Calculated properties

- BeGaAlSe4 (space group I-4): r2SCAN shifted to the HSE06 gap ordinary index no at 589 nm (E ⊥ c) 2.58, index of refraction along c at a wavelength of 589 nm 2.63
- monoclinic vanadium(III) oxyfluoride (space group C2, monoclinic): r2SCAN+U shifted to the HSE06 gap RI at 589 nm (vibration direction 10° from a) 2.27, n (λ = 589 nm, E at 10° to c) 2.36, index of refraction along b at a wavelength of 589 nm 2.37
- trigonal YCrIrO6 (space group P-31c, trigonal): r2SCAN+U shifted to the HSE06 gap ordinary index no at 589 nm (E ⊥ c) 0.37, index of refraction along c at a wavelength of 589 nm 1.12
- orthorhombic LiH2I (space group Cmcm, orthorhombic): r2SCAN+rVV10 shifted to the HSE06 gap refractive index along the a axis at 589 nm 1.77, index of refraction along b at a wavelength of 589 nm 1.73, index of refraction along c at a wavelength of 589 nm 1.80